- Na₆Mg₂Al₂HfSnO₁₂ (C2), F_O: the study of a defect (r2SCAN, against HSE06's band edges, with one trapped carrier's self-interaction removed) formation energy of the defect with the Fermi level at mid-gap, under growth conditions that favour it 0.41 eV
- chalcopyrite MgSiAs₂ (I4̄2d), Hᵢ: the study of a defect (r2SCAN, against HSE06's band edges) formation energy of the defect with the Fermi level at mid-gap, under growth conditions that favour it 1.69 eV
- ZnSc₂O₄ spinel, N_O: the study of a defect (r2SCAN, against HSE06's band edges) formation energy of the defect with the Fermi level at mid-gap, under growth conditions that favour it 2.78 eV
- ordered Na₀.₅Li₀.₅B₆C (Imma), Hᵢ: the study of a defect (r2SCAN, against HSE06's band edges) formation energy of the defect with the Fermi level at mid-gap, under growth conditions that favour it 1.49 eV
- KBeAlTe₃ (C2/c), Li_Be: the study of a defect (r2SCAN+rVV10, against HSE06's band edges, with one trapped carrier's self-interaction removed) formation energy of the defect with the Fermi level at mid-gap, under growth conditions that favour it -0.38 eV
- AgBeAlTe₃ (Cm), Hᵢ: the study of a defect (r2SCAN+rVV10, against HSE06's band edges) formation energy of the defect with the Fermi level at mid-gap, under growth conditions that favour it 0.94 eV
- Bi4Si3O12 (I-43d), interstitial Na: the study of a defect (r2SCAN, against HSE06's band edges, with one trapped carrier's self-interaction removed) formation energy of the defect with the Fermi level at mid-gap, under growth conditions that favour it 0.87 eV, interstitial incorporation energy of sodium from its elemental phase, with the Fermi level at the centre of the band gap -0.97 eV
- ZnBe₃Te₄ (P3m1), Hᵢ: the study of a defect (r2SCAN+rVV10, against HSE06's band edges) formation energy of the defect with the Fermi level at mid-gap, under growth conditions that favour it 1.32 eV
- AuScO₂ (R3̄m), Cr_Sc: the study of a defect (r2SCAN, against HSE06's band edges) formation energy of the defect with the Fermi level at mid-gap, under growth conditions that favour it 0.56 eV
- Cu2ZnSiTe4 (Pmn21), interstitial H: the study of a defect (r2SCAN+rVV10, against HSE06's band edges) formation energy of the defect with the Fermi level at mid-gap, under growth conditions that favour it 1.34 eV
- La₃TaS₇ (P6₃), Ca_La: the study of a defect (r2SCAN, against HSE06's band edges, with one trapped carrier's self-interaction removed) formation energy of the defect with the Fermi level at mid-gap, under growth conditions that favour it 0.84 eV
- rhombohedral BiAlO3 (R3c), interstitial Ar: the study of a defect (r2SCAN, against HSE06's band edges) formation energy of the defect with the Fermi level at mid-gap, under growth conditions that favour it 8.51 eV, energy to form the interstitial from its elemental reservoir at a mid-gap Fermi level 8.51 eV
- NiHf₃S₆ (P31m), Hᵢ: the study of a defect (r2SCAN, against HSE06's band edges) formation energy of the defect with the Fermi level at mid-gap, under growth conditions that favour it 1.35 eV
- ordered Rb₀.₅Na₀.₅CuTe (P3̄m1), Hᵢ: the study of a defect (r2SCAN, against HSE06's band edges, with one trapped carrier's self-interaction removed) formation energy of the defect with the Fermi level at mid-gap, under growth conditions that favour it 1.23 eV
- CaSnTe₂ (P3̄m1), Hᵢ: the study of a defect (r2SCAN, against HSE06's band edges) formation energy of the defect with the Fermi level at mid-gap, under growth conditions that favour it 1.63 eV
- wurtzite CdTe (P6₃mc), Sb_Te: the study of a defect (r2SCAN, against HSE06's band edges, with one trapped carrier's self-interaction removed) formation energy of the defect with the Fermi level at mid-gap, under growth conditions that favour it 0.61 eV